AlInS3 (R3c) | GGA-PBE | electron band mass 0.14 m_e